First-principles data

[HSE06-D3(BJ)//r2SCAN+rVV10 with a ωB97M-V cluster correction] (101)-oriented α-cristobalite SiO2 with 4.9 single surface silanol groups per square nanometer, etch step (*O)ZrF3 + H2O(g) → *OH + ZrF3(OH)(g) (H2O breaking the last Zr-O back bond; once the site has reacted with 2 HF; Zr in place of the reacting Si atom; the site also has a dative bond to *OH), 1.63 nm² surface cell (remark: not checked against measurements): adsorption energy ΔE_ads of the unreacted species (more negative = more strongly bound) = -0.89 eV, energy of the separated products relative to the separated reactants = 1.56 eV, adsorbed product complex energy with respect to the isolated reactants = -0.24 eV, desorption energy of the gas-phase product = 1.79 eV